First-principles data

La3Pt3Ge(010) surface [P-1], 10.9-Å-thick slab by EV93 => electronic density of states near the Fermi level (within about 0.2 eV) 0.800 states/eV per atom
UIr3 [Pm-3m] by r²SCAN => electronic density of states near the Fermi level (within about 0.2 eV) 0.983 states/eV per atom, mean carrier speed at the Fermi energy 2.620 10⁵ m/s
Sc3GeTe2(001) surface [Fddd], 12.0-Å-thick slab by LDA => electronic density of states near the Fermi level (within about 0.2 eV) 0.641 states/eV per atom
PdAu4In(100) surface [C2/m], 4.3-Å-thick slab by LDA (remark: doubtful) => electronic density of states near the Fermi level (within about 0.2 eV) 0.348 states/eV per atom
Hf4Ru3Ir(100) surface [I4/mmm], 4.6-Å-thick slab by GGA-PBEsol => electronic density of states near the Fermi level (within about 0.2 eV) 0.630 states/eV per atom
Hf2Nb3TiC6 [C2/m], (100) surface, 9.5 Å film by vdW-DF-C09 (remark: doubtful) => electronic density of states near the Fermi level (within about 0.2 eV) 0.442 states/eV per atom
Ta5Nb2Ni6, (10-11) film, about 8 Å thick (on the ordered crystal's own axes), with Mo for the outermost Nb by r²SCAN => electronic density of states near the Fermi level (within about 0.2 eV) 1.018 states/eV per atom
Ti3WCo2(110) surface [P4/mmm], 8.6-Å-thick slab by HSE06 => electronic density of states near the Fermi level (within about 0.2 eV) 0.562 states/eV per atom
MnFe3Co, (010) film, about 8 Å thick (on the ordered crystal's own axes), with Pt for the outermost Mn by r²SCAN => electronic density of states near the Fermi level (within about 0.2 eV) 0.629 states/eV per atom, degree of spin polarisation around EF -55.58 %, maximum local spin moment 3.359 Bohr magnetons
SrPdAgSi2(100) surface [I-4m2], 8.7-Å-thick slab by HSE06 => electronic density of states near the Fermi level (within about 0.2 eV) 0.426 states/eV per atom
TaReSi(10-10) surface [P-62m], 11.8-Å-thick slab by r²SCAN => electronic density of states near the Fermi level (within about 0.2 eV) 0.331 states/eV per atom
La3ZnIn2 [P-3m1], (10-10) surface, 4.7 Å film by HSE06 => electronic density of states near the Fermi level (within about 0.2 eV) 0.815 states/eV per atom